Computed values

rhombohedral LaAlO3 [R-3c], Cu migration by the interstitial mechanism, path: the lowest for long-range travel, charge +2; r²SCAN (remark: rough, as the host's stress is far from linear; depends on the cell's size; not checked against measurements); migration volume ΔVm = ∂Em/∂P: 4.7 Å³
BaCuP [P6_3/mmc], r2SCAN-relaxed structure; r2SCAN+SOC + Boltzmann transport with a constant mean free path (remark: the same calculation in r2SCAN missed its lab check; the mean Hall coefficient's sign depends on the scattering that is assumed; so anisotropic that a polycrystal's value can lie far from the mean); 295 K Hall concentration (unsigned, from the mean Hall coefficient): 0.292 ×10²² cm⁻³; μ_Hall/ℓ (T = 295 K, MFP ℓ in nm): 2.01 cm² V⁻¹ s⁻¹
amorphous Zr2Al2O7, reaction Zr-O + H2O → Zr-OH + H-O of one molecule with one Zr-O bond, at one 2.18 Å bond picked for a low transition state, with the attacked Zr bonded to 6 O, and the leaving O to 3 Zr at angles of 104° and 133° to the bond; rev-vdW-DF2 on r2SCAN+rVV10 geometries (remark: barely checked against measurements; a learned potential made the glass; other bonds change too; probably about 0.2 eV too low, to judge by coupled cluster on molecules; the search is unsure in glasses with a metal; the attacked bond doesn't fully break; a higher saddle may lie on the way); energy of the transition state with respect to the separated reactants (free molecule and glass): 0.13 eV
organosilicate glass (SiCOH) with one methyl group to each Si (modelled as Si22C22O33H66), reaction Si-O + H2 → Si-H + H-O of one molecule with one Si-O bond, at one 1.64 Å bond picked as typical, with the attacked Si bonded to 2 O and 2 C, and the leaving O to 2 Si at an angle of 149° to the bond; r2SCAN+rVV10 (remark: this method missed its lab check on reaction energies; the glass is a bond-switching model); reaction free energy ΔG (T = 25 °C, p = 1 bar for each gas): 1.72 eV; reaction free energy ΔG (T = 400 °C, p = 1 bar for each gas): 2.19 eV; reaction free energy ΔG (T = 900 °C, p = 1 bar for each gas): 2.82 eV
monoclinic ZrO2 [P21/c], interstitial N, in its lowest form at each charge; r²SCAN (remark: not checked against measurements); V_rel (q = +2, EF = VBM): 4.0 Å³; charge-state +2 relaxation volume, Fermi level pinned to the conduction band edge: 4.3 Å³
BPSG dielectric containing three boron and two phosphorus atoms per 14 silicon atoms (represented by Si28B6P4O75), reaction Si-O + NH3 → Si-NH2 + H-O of one molecule with one Si-O bond, for a single site chosen for its low-energy transition state, bond length 1.63 Å, the Si under attack bound to 4 O and the departing O to 1 P and 1 Si at 151° to that bond; r2SCAN+rVV10 (remark: this method missed its lab check on reaction energies; the glass is a bond-switching model); reaction free energy ΔG (T = 25 °C, p = 1 bar for each gas): 0.46 eV; reaction free energy ΔG (T = 400 °C, p = 1 bar for each gas): 1.09 eV; reaction free energy ΔG (T = 900 °C, p = 1 bar for each gas): 1.88 eV
CCCHCC(a) → CHCC(a) + C2(a), NiAl(110), Al/Ni termination; optB88-vdW//rev-vdW-DF2 (remark: the same calculation in rev-vdW-DF2 missed its lab check); activation energy from the adsorbed reactant: 1.65 eV
reaction of H2O with Si(OH)3(OSiH3) in water to give SiH3(OH) and Si(OH)4, 1 mol dm⁻³ in pure water, undissociated forms, no explicit solvent; LC-ωPBE-D3(BJ)/SMD//B3LYP-D4 (remark: checked against only a few measurements); reaction free energy at 25 °C: 6.6 kJ mol⁻¹